Formula; Symmetry; System; Method; Remark; Threshold energy hν for an absorption coefficient of 1 per micron [eV]
Rb₂Mg₂SbAs; P4mm; gap: HSE06, wavelength: 589, thickness: 500; r2SCAN with independent particles and HSE06's gap, where absorption reaches 1 per μm; by direct transitions alone, 0.13 eV above the indirect gap; 1.74
NaHoGe₂Te₄; Pbam; gap: HSE06, wavelength: 589, thickness: 500; r2SCAN+rVV10 with independent particles and HSE06's gap, where absorption reaches 1 per μm; -; 1.21
Ca₁₄Ac₇P₆NI₂₈; P3; gap: HSE06, wavelength: 589, thickness: 500; r2SCAN with independent particles and HSE06's gap, where absorption reaches 1 per μm; by direct transitions alone, 0.06 eV above the indirect gap; 2.96
LiSrCaMg₂AlN₄; P2/m; gap: HSE06, wavelength: 589, thickness: 500; r2SCAN with independent particles and HSE06's gap, where absorption reaches 1 per μm; by direct transitions alone, 0.20 eV above the indirect gap; 3.59
ThTaMoO₆; Pna2₁; gap: HSE06, wavelength: 589, thickness: 500; r2SCAN+U+rVV10 with independent particles and HSE06's gap, where absorption reaches 1 per μm; by direct transitions alone, 0.12 eV above the indirect gap; 3.02
Na₂Zn₁₁S₁₂; P4̄m2; gap: HSE06, wavelength: 589, thickness: 500; r2SCAN+rVV10 with independent particles and HSE06's gap, where absorption reaches 1 per μm; -; 3.41
Ba3CaMgSi2N6; Cc; gap: HSE06, wavelength: 589, thickness: 500; r2SCAN with independent particles and HSE06's gap, where absorption reaches 1 per μm; by direct transitions alone, 0.47 eV above the indirect gap; 3.33
Mg₇HfSn₇GeF₄₈; R3; gap: HSE06, wavelength: 589, thickness: 500; r2SCAN with independent particles and HSE06's gap, where absorption reaches 1 per μm; by direct transitions alone, 0.07 eV above the indirect gap; 4.86
Fe8TiO14; R3; gap: own, wavelength: 589, thickness: 500; r2SCAN+U with independent particles and r2SCAN+U's gap, where absorption reaches 1 per μm; by direct transitions alone, 0.18 eV above the indirect gap; 2.47
Si₅C₅H₂; P3m1; gap: HSE06, wavelength: 589, thickness: 500; r2SCAN with independent particles and HSE06's gap, where absorption reaches 1 per μm; by direct transitions alone, 2.49 eV above the indirect gap; 5.35